Simulation summary

Task: estimate the r²SCAN+rVV10 result for 4H-SiC(000-1), with one H on each top C atom, after adsorbing 2.0 HCl per nm² (0.98 nm² cell) (remark: a rebuilt layer, which a real surface needn't reach; on the hexagonally stacked one of this polytype's two terraces; this method missed its lab check on level shifts).
Answer: vacuum potential energy step change from the unmodified surface, relative to the deep-slab potential 1.31 eV

Task: estimate the HSE06//r²SCAN+rVV10 result for partially Cl-substituted Ge(100)-(2×1):H (one H per dimer atom, 4.7 H nm⁻² exchanged for Cl) (1.28 nm² cell) (remark: r2SCAN+rVV10 missed its lab check on level shifts).
Answer: vacuum potential energy step change from the unmodified surface, relative to the deep-slab potential 1.41 eV

Q: What does r²SCAN+rVV10 give for OH/H-terminated GaN(10-10) (OH on every top Ga, H on every top N) with 6.1 OH nm⁻² exchanged for Cl (0.99 nm² cell)?
A: The vacuum potential energy step change from the unmodified surface, relative to the deep-slab potential is 1.25 eV.

Task: estimate the rev-vdW-DF2//r²SCAN+rVV10 result for a rearranged model of free-OH-bearing amorphous SiO2 with HF adsorbed at an areal density of 4.1 nm⁻² (1.45 nm² cell) (remark: a rebuilt layer, which a real surface needn't reach; one patch of a glass that a learned potential made).
Answer: vacuum potential energy step change from the unmodified surface, relative to the deep-slab potential -0.22 eV